## SrPbTi₂O₆ (Fm3̄m, #225)
SevenNet-0+D3(BJ) (machine-learned potential) results
remark: doubtful: the cell and its end members may not have kept one structure
mixing energy relative to SrTiO₃ and PbTiO₃ in the Pm3̄m structure: 0.377 meV per atom